Calculated properties

We ran DFT-PBEsol on a neutral indium vacancy defect (Vac$_\text{In}$) in In$_{2}$GaP$_{2}$As (space group No. 164) (24-atom cell) and found that its density of states within about 0.4 eV of the Fermi energy is 0.459 states/eV per atom.

We ran DFT (r2SCAN) on a neutral phosphorus vacancy defect (Vac$_\text{P}$) (3-fold site) in La$_{2}$Ni$_{3}$P$_{4}$ (lanthanum nickel phosphide) (space group No. 115) (36-atom cell) and found that its density of states within about 0.4 eV of the Fermi energy is 0.421 states/eV per atom.

We ran DFT (r2SCAN) on substitutional Rb on the K site in a sheet of KOsOCl₄ (1 in 4) and found that its density of states within about 0.4 eV of the Fermi energy is 0.472 states/eV per atom, its spin polarisation near the Fermi level is -42.63 % and its maximum atom-resolved spin moment is 0.302 Bohr magnetons.

We ran vdW-DF2 on the Zr-Rh-Sn compound ZrRhSn (space group No. 190) and found that its density of states within about 0.4 eV of the Fermi energy is 0.440 states/eV per atom.

We ran DFT (r2SCAN) on iron replacing chromium (Fe$_\text{Cr}$) in Cr-Al compound CrAl$_{3}$ (space group No. 139) (1 in 8) and found that its density of states within about 0.4 eV of the Fermi energy is 0.258 states/eV per atom, its spin polarisation near the Fermi level is 3.75 %, its total spin moment per cell is 0.280 Bohr magnetons and its maximum atom-resolved spin moment is 2.953 Bohr magnetons.

When gallium replacing copper (Ga$_\text{Cu}$) in L12-ordered Au$_{3}$Cu (12.5% Ga) is calculated with DFT-PBEsol, the density of states within about 0.4 eV of the Fermi energy is 0.308 states/eV per atom.

When MoVSe2Te2 (space group P3m1) is calculated with rVV10, the density of states within about 0.4 eV of the Fermi energy is 0.299 states/eV per atom, the spin polarisation near the Fermi level is -26.15 % and the maximum atom-resolved spin moment is 0.864 Bohr magnetons.

When a neutral vanadium-on-palladium antisite (site 5 of 5) in V-Pd-Ga compound VPd$_{14}$Ga (space group No. 123) (32-atom cell) is calculated with r2SCAN+rVV10, the density of states within about 0.4 eV of the Fermi energy is 0.906 states/eV per atom.

When tungsten replacing niobium (W$_\text{Nb}$) (site 1 of 2) in niobium diselenide (space group No. 194) (6.25% W) is calculated with rVV10, the density of states within about 0.4 eV of the Fermi energy is 0.645 states/eV per atom.

We ran r2SCAN+SOC on neutral interstitial magnesium (Mg$_\text{i}$) in Sr-Mg-Ir compound SrMg$_{8}$Ir$_{4}$ (space group No. 139) (52-atom cell) and found that its density of states within about 0.4 eV of the Fermi energy is 0.531 states/eV per atom.

When the La-Rh-Ga compound LaRhGa$_{3}$ (space group No. 107) is calculated with r2SCAN+D3(BJ)-ATM, the density of states within about 0.4 eV of the Fermi energy is 0.532 states/eV per atom.

When Ru$_{2}$B$_{3}$ (ruthenium boride) (space group No. 194) is calculated with SG4, the density of states within about 0.4 eV of the Fermi energy is 0.210 states/eV per atom.

When the Co-Sn compound Co$_{5}$Sn$_{7}$ (space group No. 107) is calculated with DFT-PBEsol, the density of states within about 0.4 eV of the Fermi energy is 0.627 states/eV per atom.

When gallium replacing silicon (Ga$_\text{Si}$) in Fe$_{6}$AlSi (iron aluminum silicide) (space group No. 123) (1 in 4) is calculated with mBEEF, the density of states within about 0.4 eV of the Fermi energy is 0.456 states/eV per atom, the spin polarisation near the Fermi level is -30.23 %, the total spin moment per cell is 56.45 Bohr magnetons and the maximum atom-resolved spin moment is 2.505 Bohr magnetons.

When germanium replacing tin (Ge$_\text{Sn}$) in Sc-Pt-Sn compound ScPt$_{9}$Sn$_{2}$ (space group No. 123) (1 in 4) is calculated with r2SCAN+SOC, the density of states within about 0.4 eV of the Fermi energy is 0.425 states/eV per atom.

We ran rev-vdW-DF2 on a neutral tantalum-on-molybdenum antisite (Ta$_\text{Mo}$) (site 2 of 2) in ordered TaMoS$_{3.5}$Te$_{0.5}$ (space group No. 156) (36-atom cell) and found that its density of states within about 0.4 eV of the Fermi energy is 0.486 states/eV per atom.

When bismuth replacing silicon (Bi$_\text{Si}$) in Heusler-type trimanganese silicide (25% Bi) is calculated with DFT (r2SCAN) (remark: doubtful: the cells may be in different spin or electronic states, so their differences needn't come from the stated change), the density of states within about 0.4 eV of the Fermi energy is 0.668 states/eV per atom, the spin polarisation near the Fermi level is -17.53 %, the total spin moment per cell is 34.25 Bohr magnetons and the maximum atom-resolved spin moment is 3.139 Bohr magnetons.

We ran rMS-RPBEl on a neutral Ir interstitial in BaIrPdIn2 (space group P4/nmm) (30-atom cell) and found that its density of states within about 0.4 eV of the Fermi energy is 0.533 states/eV per atom.

When a neutral Al vacancy (site 1 of 3) in Sr2AuAg3Al4 (space group P-4m2) (30-atom cell) is calculated with DFT-PBEsol, the density of states within about 0.4 eV of the Fermi energy is 0.505 states/eV per atom.

We ran hybrid DFT (HSE06) on a neutral barium vacancy defect (Vac$_\text{Ba}$) (9-fold site) in Ba$_{2}$AlTe$_{4}$ (barium aluminum telluride) (space group No. 11) (28-atom cell) (remark: doubtful) and found that its density of states within about 0.4 eV of the Fermi energy is 0.008 states/eV per atom.

When Nb$_{2}$CN (space group No. 187) is calculated with vdW-DF-C09, the density of states within about 0.4 eV of the Fermi energy is 0.398 states/eV per atom.

We ran DFT (r2SCAN) on zirconium replacing hafnium (Zr$_\text{Hf}$) (15-fold site) in Hf$_{5}$Ge$_{3}$ (hafnium germanide) (space group No. 193) (1 in 20) and found that its density of states within about 0.4 eV of the Fermi energy is 0.461 states/eV per atom.

When silicon replacing antimony (Si$_\text{Sb}$) (site 3 of 3) in In$_{6}$AsSb$_{5}$ (space group No. 2) (1 in 10) is calculated with hybrid DFT (HSE06), the density of states within about 0.4 eV of the Fermi energy is 0.479 states/eV per atom.

We ran DFT-PBEsol on the Zr-Co-Zn compound ZrCo$_{2}$Zn (space group No. 225) and found that its density of states within about 0.4 eV of the Fermi energy is 0.516 states/eV per atom.